Computed values

According to EAM (force field), orthorhombic intermetallic Cu3Ag3Al2 (space group Pmm2) (1/1 superlattice) has a G_H of 31.51 GPa, a Hill-averaged Young's modulus of 86.43 GPa, a maximum zone-centre phonon frequency ω_max of the modelled cell of 274.4 1/cm, an isotropic Poisson ratio (VRH) of 0.372, a polycrystalline longitudinal sound velocity of 4.483 km s⁻¹ and a shear sound speed (polycrystalline) of 2.026 km s⁻¹.
According to rMS-RPBEl, monoclinic intermetallic Sr2AlInSn3 (space group Cm) (1/1 superlattice) has an electronic density of states near the Fermi level (within about 0.4 eV) of 0.399 states/eV per atom.
At the GGA-PBEsol level, scheelite calcium tungsten oxide shows an enthalpy of formation of -2.69 eV per atom. When CaWO4 (I41/a) is measured, the formation enthalpy is -387 kcal/mol (298 K).
At the HSE level, tetragonal NiPdSi (nickel palladium silicide) (space group P4/nmm) shows a mean atomic volume of 12.5 Å3/atom.